First-principles data

When a Ga atom (bonded to 4 N at 1.89 to 2.34 Å and 1 H at 1.94 Å; bonded to the added H; 3.4 Å into the Al0.25Ga0.75N from the interface at the Ga face (0001) of GaN) at interstitial H (charge +1; 5.4 Å into the Al0.25Ga0.75N from the interface at the Ga face (0001) of GaN) in a stack of pseudomorphic Al0.25Ga0.75N/GaN(0001) is calculated with r2SCAN ΔSCF on HSE06 geometries (remark: atoms' shifts narrowly missed their lab check; one small model of the interface; the alloy is an ordered stand-in), the core-level Ga 2p binding-energy shift (relative to the same atom without the defect) is 1.08 eV.
When P-site O in zinc-blende GaP (F-43m) (charge -1, atom: Ga with 1 O at 2.07 Å, 2 P at 2.47 Å and 1 Ga at 2.65 Å, 2.1 Å from the defect) is calculated with PBEsol ΔSCF on r2SCAN geometries (remark: such values missed their lab check, which had only other elements), the core-level Ga 2p binding-energy shift (relative to the perfect crystal) is -0.45 eV.
We ran HSE06 ΔSCF on r2SCAN geometries on a Ga atom (with a share of the trapped electrons; neighbours O at 1.88, 1.90 and 1.92 Å; nearest metal Ga at 2.65 Å; 3.6 Å from the defect) at an O vacancy holding one H (charge -1; as H on metal; the missing O was bonded to 1 In and 2 Zn; nearest metals Zn at 1.9 Å, In at 2.2 Å, Zn at 2.4 Å, Ga at 3.0 Å and Zn at 3.5 Å) in InGaZnO4 with an amorphous structure (remark: not checked against measurements; a learned potential made the glass; metals trap two of the electrons, and in HSE06 such forms are almost never as stable as charge +1; without the cell's charged background, about 0.2 eV higher per unit of positive charge) and found that its core-level Ga 2p binding-energy shift (relative to its element's mean in the defect-free film) is -0.77 eV.
When N-site O paired with Al-site Ga in 2H-AlN (charge -1, atom: Ga with 3 N at 2.04 to 2.06 Å, part of the defect) is calculated with PBEsol ΔSCF on r2SCAN geometries (remark: such values missed their lab check, which had only other elements), the core-level Ga 2p binding-energy shift (relative to Ga on Al's site at charge 0) is -1.46 eV.
When a Ga atom (neighbours O at 1.81, 1.85, 1.89 and 1.90 Å; nearest metal In at 3.29 Å) in amorphous InGaZnO_x (In/Ga/Zn molar ratio 3/1/2) (quenched structure 5, no defects) is calculated with LAK ΔSCF on r2SCAN geometries (remark: not checked against measurements; a learned potential made the glass), the core-level Ga 2p binding-energy shift (relative to its element's mean in the defect-free film) is -0.03 eV.
We ran HSE06 ΔSCF on r2SCAN geometries on a Ga atom (neighbours O at 1.83, 1.85, 1.86 and 1.97 Å; nearest metal Zn at 3.18 Å) in amorphous InGaZnO_x (In/Ga/Zn molar ratio 1/1/2) (quenched structure 5, no defects) (remark: not checked against measurements; a learned potential made the glass) and found that its core-level Ga 2p binding-energy shift (relative to its element's mean in the defect-free film) is -0.06 eV.
When a Ga atom (with a share of the trapped electrons; neighbours O at 1.90 and 1.95 Å; H at 1.68 Å; nearest metal Ga at 2.47 Å; 1.2 Å from the defect) at an O vacancy holding one H (charge -1; as H on metal; the missing O was bonded to 4 Ga; nearest metals Ga at 1.2 Å, Ga at 1.5 Å, Ga at 3.2 Å, Ga at 3.4 Å and Ga at 3.4 Å) in Ga2O3 with an amorphous structure is calculated with r2SCAN ΔSCF (remark: not checked against measurements; a learned potential made the glass; metals trap two of the electrons, and in HSE06 such forms are almost never as stable as charge +1; without the cell's charged background, about 0.2 eV higher per unit of positive charge), the core-level Ga 2p binding-energy shift (relative to its element's mean in the defect-free film) is -0.02 eV.
When an interstitial H atom paired with an As vacancy in zinc-blende GaAs (charge 0, atom: Ga with 3 As at 2.49 to 2.69 Å and 1 Ga at 2.79 Å, 2.0 Å from the defect) is calculated with HSE06 ΔSCF on r2SCAN geometries (remark: such values missed their lab check, which had only other elements; one k-point can split like atoms by about 0.3 eV), the core-level Ga 2p binding-energy shift (relative to the perfect crystal) is -0.18 eV.